## copper monoxide [P42/mmc]
DFT-PBEsol results
lattice constant a: 2.895 Å
lattice constant c: 5.090 Å
density: 6.192 g/cm³
mean distance to the nearest neighbour: 1.927 Å
measured: CuO (tenorite, C2/c): density 6.515 g/cm³ (from X-ray cell)

## chalcopyrite CuGaSe2 [I-42d], +2% uniaxial strain along [110]
DFT-PBEsol results
mean transverse strain: -0.602 %

## TaNbP2 [Imm2], Imm2 ordering, 50% unlike pairs
DFT-PBE results
volume: 15.9 Å³/atom

## Si2GeSn [P3m1], under uniaxial strain of -2.25% in the [1-100] direction, other dimensions fixed
DFT-r2SCAN results
density of states within about 0.2 eV of the Fermi level: 0.071 states/eV per atom
energy relative to the unstrained cell: 5.285 meV/atom
uniaxial stress, positive in tension: -3.077 GPa

## PtNiGeSi [Pm], (010)-plane biaxial strain: -2%
DFT-PBE results
density of states within about 0.2 eV of the Fermi level: 0.352 states/eV per atom
energy relative to the unstrained cell: 7.150 meV/atom
mean in-plane stress, positive in tension: -4.041 GPa

## Au2In3Sb [R3m], (0001)-plane biaxial strain: +2%
DFT-PBEsol results
density of states within about 0.2 eV of the Fermi level: 0.380 states/eV per atom
mean in-plane stress, positive in tension: 1.478 GPa

## Hf4S3Te3Se2, nanosheet, biaxially strained in plane by +2%
WC results
ionization potential: 5.10 eV

## GeSiN2O [Cm], -1.5% biaxial strain in the (001) plane
GLLB-SC results
electron effective mass: 0.46 m_e